{"compound": "tetragonal Ge2 Sc1 Ti1 Y2", "space_group": "P42/mmc", "method": "r²SCAN", "shear elastic modulus [GPa]": 52, "modulus of elasticity [GPa]": 128}
{"compound": "LiCd2AlS4", "space_group": "P21", "method": "r2SCAN+rVV10", "shear elastic modulus [GPa]": 19, "modulus of elasticity [GPa]": 50}